Relaxed structures from a DFT study of Mn on Ga's site at the As core of the Lomer edge dislocation in GaAs (F-43m)

They can include metastable forms and reference structures, such as a clean host or a free molecule. Learned potentials proposed many of the starting structures, and made any amorphous part.

The defect in the dipole's cell (As280Ga279Mn, net moment 4 μB), relaxed in r2SCAN:
560
Lattice="19.9079 -20.1493 -2.0116 19.9108 20.1493 1.9971 0 0 16.0337" pbc="T T T"
Ga 19.945 -18.002 -0.007
As 22.04 -16.565 -0.009
As 18.068 -16.512 -0.008
Ga 20.435 -12.252 -0.009
Ga 24.43 -12.287 -0.01
Ga 16.539 -12.144 -0.01
Ga 12.617 -11.99 -0.014
As 26.511 -10.889 -0.011
As 18.527 -10.755 -0.009
As 22.45 -10.816 -0.01
As 10.616 -10.663 -0.003
As 14.627 -10.686 -0.012
Ga 8.629 -6.67 -0.004
Ga 12.598 -6.672 -0.007
Ga 16.5 -6.565 -0.008
Ga 20.374 -6.475 -0.009
Ga 24.383 -6.472 -0.012
Ga 28.473 -6.383 -0.01
Ga 32.582 -6.383 -0.012
As 10.616 -5.359 -0.004
As 6.724 -5.219 -0.003
As 14.506 -5.222 -0.005
As 18.359 -5.038 -0.008
As 22.325 -5.028 -0.01
As 26.362 -4.98 -0.012
As 34.693 -4.978 -0.012
As 30.529 -4.861 -0.013
Ga 9.397 -1.235 -0.004
Ga 11.832 -1.237 -0.003
Ga 5.549 -0.819 -0.002
Ga 15.684 -0.82 -0.007
Ga 1.536 -0.739 -0.002
Ga 19.707 -0.74 -0.009
Ga 23.76 -0.688 -0.015
Ga 37.322 -0.696 -0.016
Ga 27.872 -0.636 0.021
Ga 33.24 -0.625 -0.006
As 19.549 -19.403 1.997
Ga 18.287 -15.096 1.996
Ga 22.255 -15.142 1.996
As 20.325 -13.674 1.996
As 24.344 -13.74 1.994
As 16.474 -13.516 1.998
Ga 18.531 -9.361 1.995
Ga 22.455 -9.37 1.994
Ga 26.501 -9.399 1.994
Ga 10.616 -9.324 2.001
Ga 14.623 -9.338 1.993
As 8.607 -8.009 2.002
As 12.627 -8.011 1.999
As 16.576 -7.936 1.995
As 20.472 -7.9 1.995
As 24.465 -7.934 1.993
As 28.513 -7.883 1.993
Ga 10.613 -4.027 1.999
Ga 6.841 -3.858 2.001
Ga 14.388 -3.86 1.997
Ga 18.165 -3.625 1.996
Ga 22.142 -3.593 1.993
Ga 26.223 -3.537 2.001
Ga 34.827 -3.524 1.994
Ga 30.528 -3.376 1.998
As 8.79 -2.509 2.001
As 12.441 -2.511 2.003
As 5.117 -2.21 2.002
As 16.116 -2.212 1.998
As 20.056 -2.148 1.996
As 24.072 -2.116 1.992
As 28.227 -2.058 2.012
As 36.986 -2.116 1.989
As 32.826 -2.032 1.995
Ga 8.182 1.911 2.002
Ga 13.051 1.909 2
Ga 4.05 2.099 2.004
Ga 17.186 2.097 1.998
Ga 21.204 2.146 1.996
Ga 25.148 2.207 1.991
Ga 35.918 2.206 1.989
Ga 28.802 2.656 2.004
Ga 32.26 2.684 1.994
As 10.618 3.104 2.001
As 6.238 3.467 2.002
As 14.997 3.463 2
As 19.105 3.581 1.998
As 23.081 3.637 1.996
As 26.787 3.935 1.987
As 34.281 3.936 1.992
As 30.52 4.275 1.988
Ga 8.601 7.714 2.001
Ga 12.635 7.714 2
Ga 16.712 7.862 1.999
Ga 20.704 7.899 1.998
Ga 24.586 8.028 2.008
Ga 28.51 8.184 2
As 10.618 9.237 2
As 14.632 9.26 1.999
As 18.689 9.334 1.999
As 22.6 9.41 2.003
As 26.501 9.482 1.999
Ga 24.64 13.59 1.996
Ga 16.763 13.679 1.999
Ga 20.769 13.677 1.998
As 18.82 15.124 1.998
As 22.782 15.116 1.997
Ga 19.945 -18.002 4.001
As 22.04 -16.565 4
As 18.068 -16.511 4.001
Ga 20.438 -12.251 4
Ga 24.431 -12.287 3.999
Ga 16.545 -12.139 4.002
Ga 12.628 -11.978 4.002
As 26.511 -10.89 3.998
As 18.532 -10.752 4.001
As 22.451 -10.816 3.998
As 10.615 -10.669 4.003
As 14.636 -10.677 4.002
Ga 8.63 -6.667 4.004
Ga 12.601 -6.669 4.001
Ga 16.498 -6.568 4.001
Ga 20.372 -6.477 3.999
Ga 24.377 -6.479 4.001
Ga 28.47 -6.389 3.999
Ga 32.584 -6.388 3.998
As 10.618 -5.357 4.005
As 6.725 -5.217 4.005
As 14.508 -5.22 4.004
As 18.357 -5.04 4.001
As 22.323 -5.028 3.998
As 26.355 -4.991 4.002
As 34.693 -4.981 3.997
As 30.528 -4.868 4
Ga 9.397 -1.235 4.005
Ga 11.832 -1.237 4.006
Ga 5.549 -0.819 4.007
Ga 15.681 -0.821 4.003
Ga 1.535 -0.74 4.008
Ga 19.7 -0.743 4.001
Ga 23.741 -0.7 3.998
Ga 37.317 -0.697 3.994
Ga 27.83 -0.63 3.999
Ga 33.226 -0.623 3.996
As 7.747 0.53 4.006
As 13.485 0.528 4.005
As 3.673 0.696 4.008
As 17.561 0.693 4.003
As 21.595 0.743 4.001
As 25.634 0.817 3.998
As 35.424 0.818 3.994
As 29.282 1.34 4.014
As 31.768 1.344 3.999
Ga 10.618 4.63 4.005
Ga 6.401 4.909 4.006
Ga 14.833 4.907 4.004
Ga 18.889 5.006 4.002
Ga 22.857 5.052 4
Ga 26.683 5.304 3.991
Ga 34.371 5.309 3.995
Ga 30.524 5.573 3.991
As 8.582 6.209 4.005
As 12.654 6.209 4.004
As 16.798 6.407 4.003
As 20.818 6.475 4.002
As 24.669 6.634 3.999
As 28.518 6.841 3.997
As 32.532 6.838 3.995
Ga 10.619 10.741 4.005
Ga 14.643 10.751 4.004
Ga 18.687 10.781 4.003
Ga 22.605 10.799 4.006
Ga 26.512 10.825 4.002
As 16.677 12.217 4.003
As 24.56 12.224 4.002
As 12.632 12.267 4.004
As 20.665 12.256 4.004
Ga 22.977 16.529 4
Ga 19.006 16.557 4.001
As 21.088 18.005 4
As 19.549 -19.403 6.005
Ga 18.287 -15.096 6.005
Ga 22.254 -15.142 6.004
As 20.325 -13.673 6.004
As 24.344 -13.74 6.003
As 16.474 -13.516 6.005
Ga 18.531 -9.36 6.007
Ga 22.452 -9.374 6.004
Ga 26.5 -9.402 6.003
Ga 10.616 -9.323 6.003
Ga 14.622 -9.337 6.009
As 8.607 -8.009 6.008
As 12.626 -8.01 6.007
As 16.575 -7.936 6.009
As 20.472 -7.9 6.005
As 24.461 -7.94 6.003
As 28.512 -7.886 6.002
Ga 10.613 -4.027 6.009
Ga 6.841 -3.858 6.01
Ga 14.388 -3.861 6.008
Ga 18.164 -3.626 6.005
Ga 22.137 -3.598 6.004
Ga 26.224 -3.529 6.002
Ga 34.826 -3.523 6
Ga 30.526 -3.37 6.001
As 8.79 -2.509 6.009
As 12.44 -2.512 6.011
As 5.117 -2.211 6.011
As 16.114 -2.213 6.007
As 20.053 -2.15 6.005
As 24.065 -2.12 6.003
As 36.986 -2.116 5.999
As 28.226 -2.035 6.001
As 32.824 -2.027 6
Ga 8.181 1.91 6.011
Ga 13.05 1.909 6.009
Ga 4.05 2.099 6.012
Ga 17.184 2.097 6.006
Ga 21.2 2.145 6.005
Ga 25.139 2.204 6.004
Ga 35.917 2.207 5.998
Ga 28.791 2.68 6
Ga 32.256 2.683 6
As 10.618 3.104 6.009
As 6.238 3.466 6.01
As 14.996 3.464 6.009
As 19.103 3.582 6.007
As 23.076 3.637 6.006
As 26.772 3.939 6.002
As 34.279 3.936 5.999
As 30.523 4.28 6
Ga 8.601 7.714 6.009
Ga 12.636 7.713 6.009
Ga 16.713 7.861 6.008
Ga 20.705 7.898 6.006
Ga 24.598 8.009 6.003
Ga 28.51 8.172 6.001
As 10.618 9.236 6.008
As 14.633 9.259 6.008
As 18.69 9.334 6.007
As 22.611 9.398 6.004
As 26.505 9.476 6.003
Ga 24.64 13.594 6.003
Ga 16.763 13.677 6.008
Ga 20.767 13.681 6.006
As 18.817 15.127 6.006
As 22.781 15.118 6.005
Ga 19.945 -18.002 8.009
As 22.04 -16.565 8.008
As 18.068 -16.511 8.009
Ga 20.434 -12.252 8.01
Ga 24.429 -12.287 8.008
Ga 16.539 -12.144 8.013
Ga 12.615 -11.99 8.018
As 26.51 -10.89 8.008
As 18.527 -10.755 8.011
As 22.449 -10.817 8.009
As 10.615 -10.663 8.009
As 14.625 -10.687 8.016
Ga 8.629 -6.67 8.013
Ga 12.597 -6.671 8.012
Ga 16.498 -6.564 8.012
Ga 20.372 -6.475 8.01
Ga 24.377 -6.479 8.005
Ga 28.471 -6.388 8.005
Ga 32.584 -6.388 8.003
As 10.615 -5.359 8.014
As 6.724 -5.219 8.014
As 14.506 -5.222 8.013
As 18.358 -5.038 8.011
As 22.323 -5.028 8.01
As 26.355 -4.991 8.001
As 34.693 -4.981 8.003
As 30.528 -4.869 8.002
Ga 9.397 -1.235 8.014
Ga 11.832 -1.236 8.015
Ga 5.549 -0.819 8.015
Ga 15.682 -0.821 8.011
Ga 1.535 -0.74 8.017
Ga 19.7 -0.743 8.01
Ga 23.741 -0.7 8.009
Ga 37.317 -0.697 8.004
Ga 27.83 -0.63 8.004
Ga 33.226 -0.623 8.004
As 7.747 0.53 8.015
As 13.484 0.528 8.014
As 3.673 0.696 8.016
As 17.561 0.693 8.011
As 21.595 0.743 8.009
As 25.633 0.816 8.009
As 35.424 0.819 8.003
As 29.282 1.34 7.986
As 31.768 1.344 8.002
Ga 10.618 4.63 8.014
Ga 6.401 4.909 8.015
Ga 14.833 4.907 8.013
Ga 18.889 5.006 8.012
Ga 22.857 5.052 8.011
Ga 26.683 5.304 8.012
Ga 34.371 5.308 8.004
Ga 30.524 5.573 8.01
As 8.582 6.209 8.014
As 12.653 6.208 8.013
As 16.798 6.407 8.013
As 20.818 6.475 8.011
As 24.669 6.634 8.007
As 28.518 6.84 8.006
As 32.531 6.837 8.004
Ga 10.619 10.739 8.013
Ga 14.644 10.748 8.012
Ga 18.687 10.78 8.011
Ga 22.605 10.799 8.003
Ga 26.512 10.826 8.003
As 16.678 12.216 8.011
As 24.56 12.224 8.005
As 12.633 12.264 8.013
As 20.665 12.256 8.007
Ga 22.977 16.529 8.009
Ga 19.006 16.556 8.011
As 21.088 18.004 8.009
As 19.55 -19.403 10.013
Ga 18.279 -15.097 10.015
Ga 22.25 -15.142 10.014
As 20.319 -13.675 10.014
As 24.341 -13.74 10.012
As 16.461 -13.522 10.016
Ga 18.53 -9.361 10.015
Ga 22.454 -9.37 10.013
Ga 26.501 -9.399 10.011
Ga 10.612 -9.327 10.016
Ga 14.622 -9.335 10.015
As 8.604 -8.011 10.017
As 12.623 -8.013 10.016
As 16.575 -7.935 10.016
As 20.471 -7.9 10.014
As 24.464 -7.934 10.012
As 28.513 -7.883 10.011
Ga 10.612 -4.027 10.017
Ga 6.841 -3.859 10.018
Ga 14.387 -3.86 10.017
Ga 18.165 -3.624 10.015
Ga 22.142 -3.593 10.015
Ga 26.222 -3.538 10.003
Ga 34.827 -3.524 10.007
Ga 30.528 -3.376 10.004
As 8.79 -2.509 10.018
As 12.44 -2.511 10.02
As 5.117 -2.211 10.02
As 16.115 -2.212 10.016
As 20.056 -2.148 10.015
As 24.072 -2.116 10.015
As 28.227 -2.06 9.991
As 36.987 -2.116 10.008
As 32.826 -2.032 10.005
Ga 8.181 1.91 10.019
Ga 13.051 1.909 10.017
Ga 4.05 2.099 10.02
Ga 17.186 2.097 10.015
Ga 21.204 2.146 10.014
Ga 25.148 2.207 10.017
Ga 35.918 2.206 10.007
Ga 28.801 2.655 9.996
Ga 32.26 2.683 10.007
As 10.618 3.104 10.018
As 6.238 3.467 10.019
As 14.997 3.463 10.018
As 19.106 3.581 10.016
As 23.08 3.637 10.016
As 26.786 3.934 10.016
As 34.28 3.936 10.007
As 30.519 4.273 10.013
Ga 8.6 7.713 10.018
Ga 12.635 7.713 10.018
Ga 16.712 7.861 10.017
Ga 20.703 7.899 10.015
Ga 24.585 8.028 9.998
Ga 28.509 8.185 10.002
As 10.618 9.236 10.018
As 14.632 9.259 10.017
As 18.689 9.334 10.016
As 22.599 9.41 10.006
As 26.5 9.483 10.006
Ga 24.64 13.591 10.011
Ga 16.764 13.677 10.015
Ga 20.769 13.677 10.013
As 18.819 15.124 10.014
As 22.782 15.116 10.013
Ga 19.927 -17.999 12.018
As 22.029 -16.566 12.017
As 18.043 -16.511 12.017
Ga 20.435 -12.252 12.017
Ga 24.429 -12.287 12.016
Ga 16.539 -12.144 12.018
Ga 12.618 -11.985 12.018
As 26.51 -10.889 12.015
As 18.527 -10.755 12.018
As 22.45 -10.816 12.016
As 10.61 -10.669 12.02
As 14.628 -10.684 12.018
Ga 8.628 -6.67 12.021
Ga 12.598 -6.671 12.019
Ga 16.498 -6.564 12.019
Ga 20.373 -6.475 12.017
Ga 24.383 -6.472 12.017
Ga 28.473 -6.383 12.014
Ga 32.582 -6.383 12.013
As 10.615 -5.359 12.021
As 6.724 -5.219 12.022
As 14.506 -5.221 12.021
As 18.358 -5.038 12.018
As 22.324 -5.028 12.017
As 26.362 -4.98 12.016
As 34.692 -4.978 12.013
As 30.529 -4.861 12.015
Ga 9.397 -1.235 12.022
Ga 11.832 -1.236 12.023
Ga 5.549 -0.82 12.024
Ga 15.684 -0.82 12.02
Ga 1.536 -0.739 12.025
Ga 19.707 -0.739 12.02
Ga 23.761 -0.687 12.022
Ga 37.322 -0.696 12.013
Ga 27.872 -0.638 11.981
Ga 33.24 -0.625 12.006
As 7.747 0.53 12.023
As 13.486 0.527 12.022
As 3.673 0.696 12.024
As 17.566 0.693 12.019
As 21.606 0.745 12.017
As 25.665 0.819 12.016
As 35.429 0.816 12.01
As 29.319 1.308 11.956
As 31.781 1.326 11.993
Ga 10.617 4.63 12.023
Ga 6.399 4.909 12.024
Ga 14.834 4.906 12.022
Ga 18.889 5.004 12.021
Ga 22.858 5.054 12.021
Ga 26.654 5.343 11.999
Ga 34.356 5.3 12.018
Ga 30.492 5.549 12.037
As 8.581 6.209 12.023
As 12.654 6.208 12.022
As 16.799 6.407 12.022
As 20.817 6.475 12.02
As 24.644 6.663 11.999
As 32.507 6.818 12.021
As 28.51 6.856 12.003
Ga 10.619 10.741 12.022
Ga 14.643 10.751 12.021
Ga 18.686 10.781 12.02
Ga 22.606 10.796 12.016
Ga 26.51 10.821 12.014
As 16.677 12.218 12.02
As 24.56 12.223 12.015
As 12.632 12.267 12.021
As 20.666 12.254 12.018
Ga 22.977 16.528 12.018
Ga 19.007 16.556 12.019
As 21.089 18.004 12.018
As 19.55 -19.402 14.022
Ga 18.28 -15.097 14.02
Ga 22.25 -15.142 14.02
As 20.32 -13.675 14.021
As 24.342 -13.74 14.02
As 16.462 -13.522 14.02
Ga 18.53 -9.361 14.022
Ga 22.455 -9.37 14.02
Ga 26.502 -9.398 14.019
Ga 10.612 -9.327 14.023
Ga 14.622 -9.336 14.021
As 8.604 -8.011 14.026
As 12.624 -8.013 14.023
As 16.576 -7.935 14.022
As 20.472 -7.9 14.021
As 24.465 -7.934 14.019
As 28.513 -7.881 14.019
Ga 10.612 -4.027 14.025
Ga 6.841 -3.859 14.026
Ga 14.388 -3.86 14.024
Ga 18.167 -3.624 14.022
Ga 22.145 -3.593 14.02
Ga 26.242 -3.517 14.019
Ga 34.825 -3.52 14.017
Ga 30.523 -3.361 14.018
As 8.79 -2.509 14.026
As 12.44 -2.512 14.028
As 5.117 -2.211 14.028
As 16.116 -2.213 14.024
As 20.059 -2.149 14.022
As 24.076 -2.117 14.02
As 36.989 -2.117 14.015
As 28.241 -2.02 14.018
As 32.83 -2.023 14.017
Ga 8.179 1.91 14.027
Ga 13.055 1.909 14.025
Ga 4.043 2.1 14.029
Ga 17.198 2.096 14.023
Ga 21.232 2.146 14.021
Ga 25.233 2.24 14.02
Ga 35.879 2.215 14.015
Mn 28.658 2.507 14.017
Ga 32.165 2.674 14.017
As 10.618 3.104 14.026
As 6.234 3.466 14.027
As 15.005 3.462 14.026
As 19.124 3.58 14.024
As 23.119 3.64 14.023
As 34.211 3.925 14.016
As 26.819 4.049 14.018
As 30.362 4.221 14.018
Ga 8.6 7.714 14.026
Ga 12.635 7.714 14.026
Ga 16.712 7.862 14.025
Ga 20.703 7.899 14.023
Ga 24.59 8.017 14.02
Ga 28.504 8.173 14.018
As 10.618 9.237 14.026
As 14.632 9.26 14.025
As 18.688 9.335 14.024
As 22.604 9.405 14.021
As 26.5 9.479 14.019
Ga 24.64 13.59 14.02
Ga 16.763 13.679 14.024
Ga 20.769 13.677 14.022
As 18.819 15.124 14.023
As 22.782 15.115 14.022
As 7.748 0.53 16.032
As 13.486 0.527 16.031
As 3.673 0.697 16.033
As 17.566 0.694 16.028
As 21.606 0.745 16.027
As 25.663 0.82 16.024
As 35.429 0.816 16.02
As 31.783 1.327 16.042
Ga 10.618 4.63 16.03
Ga 6.4 4.909 16.031
Ga 14.835 4.906 16.029
Ga 18.891 5.004 16.027
Ga 22.86 5.054 16.024
Ga 26.657 5.342 16.037
Ga 34.357 5.3 16.013
Ga 30.496 5.55 15.997
As 8.581 6.209 16.03
As 12.654 6.208 16.029
As 16.8 6.407 16.029
As 20.818 6.475 16.027
As 24.647 6.662 16.04
As 32.51 6.821 16.012
As 28.512 6.856 16.033
Ga 10.618 10.743 16.03
Ga 14.642 10.752 16.029
Ga 18.686 10.781 16.028
Ga 22.606 10.796 16.027
Ga 26.51 10.822 16.025
As 16.677 12.218 16.028
As 24.56 12.223 16.025
As 12.632 12.268 16.029
As 20.666 12.254 16.027
Ga 22.977 16.527 16.026
Ga 19.008 16.555 16.027
As 21.089 18.004 16.026
As 29.321 1.309 16.077
